According to HSE06 hybrid DFT, a sheet of TaVMoO8 (remark: doubtful) has a valence band maximum below the vacuum level of 9.93 eV. According to r2SCAN meta-GGA, PbGe (F-43m) has a lattice parameter a of 6.345 Å. According to HSE06@PBE, a neutral vacancy on the Al sublattice (VAl) (site 2 of 2) in InGaAl2N4 (Pm) (32-atom cell) has a theoretical largest energy gap near the Fermi level of 1.386 eV, a theoretical gap between the highest occupied and lowest unoccupied levels of 0.840 eV, a total spin moment per cell of 2.999 μ_B and a maximum local spin moment of 0.228 μ_B. At the LAK level, Ba incorporated on the La sublattice (BaLa) in LaBC (I4mm) (1 in 8) (remark: doubtful: it includes the strain energy of another functional's geometry) shows a substitution energy E_sub of 2.30 eV. At the SCAN level, Cu2Sb (P4/nmm) shows a density of electronic states g(E) within roughly 0.4 eV on either side of the Fermi level of 0.276 states/eV per atom. At the r2SCAN+D4 level, a sheet of In4TeSeS2 (Pm) (1 layer) (remark: doubtful) shows a valence band maximum below the vacuum level of 6.05 eV. According to DFT (PBE), ordered AlP0.5As0.5(11-20) surface (R3m) (9.9 Å film) has an E_surf of 0.78 J/m2. At the r2SCAN meta-GGA level, ordered Mg0.5Zn0.5Se (R3m) shows a formation energy from the elements of -1.14 eV per atom.